{"compound": "α-cristobalite SiO2(101) with 4.9 single silanols per nm²", "system": "band of the Si-O stretch of OH bonded to Si (mixed with the motion of the slab's own bonds; bend of OH bonded to Si; 2 modes per cell) at the reacting site before the step O-SiMe3* + MgCp2 → O-Mg(C5H5)* + Si(C5H5)Me3 (earlier: SiMe3(NMe2) binds at O-H and loses NMe2 as HNMe2), 1.6 nm² cell", "method": "DFT (PBEsol)", "remark": "not checked against measurements; rough, from few k-points", "total in-plane IR intensity per cell (both components added) [km/mol]": 170}
{"compound": "H-capped (001) face of silicon with 2×1 periodicity", "system": "band of the bend of SiH bonded to three Si (2 modes per cell) at the reacting site before the step H* + H* → H2(g) (at neighbouring atoms of two dimers in one row (Si-H and Sn-H)), 2.4 nm² cell", "method": "rev-vdW-DF2", "remark": "not checked against measurements", "infrared intensity per cell for polarization perpendicular to the surface [km/mol]": 0.2}
{"compound": "β-Si3N4(0001) with 6.0 NH2 and 6.0 NH per nm²", "system": "band of the rock of NH2 bonded to Si (mixed with the antisymmetric Si-N stretch of NH bonded to two Si; 2 modes per cell) at the reacting site before the step N-H* + SiH3(NiPr2) → N-SiH3* + HNiPr2, 1.5 nm² cell", "method": "DFT (PBEsol)", "remark": "not checked against measurements; less sure, as it couples to atoms that were held; rough, from few k-points", "total in-plane IR intensity per cell (both components added) [km/mol]": 410}
{"compound": "OH-covered monoclinic HfO2(-111) (2.3 terminal OH nm⁻², 2.3 bridging OH nm⁻²)", "system": "band of the bend of OH bonded to two Hf (the 3rd highest in wavenumber of 4 such; one mode per cell) at the reacting site after the step O-H* + SiH3(NSi2H6) → O-SiH3* + disilazane, 1.3 nm² cell", "method": "rev-vdW-DF2", "remark": "not checked against measurements; the product may have lower forms", "infrared intensity per cell for polarization perpendicular to the surface [km/mol]": 20}
{"compound": "bare Ge(001)-2×1", "system": "band of the Ge-Si stretch of SiH2 bonded to C and Ge (one mode per cell) at the reacting site after the step SiH3CH3(g) → SiH2CH3* + H* (at the two atoms of one dimer (bare Ge and bare Ge)), 2.6 nm² cell", "method": "DFT (PBEsol)", "remark": "not checked against measurements; the product may have lower forms; rough, from few k-points", "total in-plane IR intensity per cell (both components added) [km/mol]": 2.1}
{"compound": "hydroxylated α-Al2O3(0001) slab bearing 15.3 bridging OH per square nanometer of surface", "system": "band of the bend of OH bonded to two Al (the 3rd highest in wavenumber of 4 such; one mode per cell) at the reacting site after the step O-H* + Si(nPr)Cl3 → O-Si(nPr)Cl2* + HCl, 1.4 nm² cell", "method": "rev-vdW-DF2", "remark": "not checked against measurements; the product may have lower forms", "infrared intensity per cell for polarization perpendicular to the surface [km/mol]": 0.5}
{"compound": "bare (110)-oriented Mo", "system": "band of the symmetric C-H stretch of CH2 bonded to C and Zn (one mode per cell) at the reacting site after the step ZnEt2 → ZnEt* + Et*, 1.1 nm² cell", "method": "r2SCAN+rVV10", "remark": "not checked against measurements; the product may have lower forms", "infrared intensity per cell for polarization perpendicular to the surface [km/mol]": 4.0}
{"compound": "GaAs(110), with one OH on each top Ga and one H on each top As", "system": "band of the torsion of OH bonded to Ga (the highest in wavenumber of 3 such; one mode per cell) at the reacting site after the step O-H* + MoO2Cl2 → O-MoO2Cl* + HCl, 1.4 nm² cell", "method": "DFT (PBEsol)", "remark": "not checked against measurements; the product may have lower forms", "infrared intensity per cell for polarization perpendicular to the surface [km/mol]": 1.2}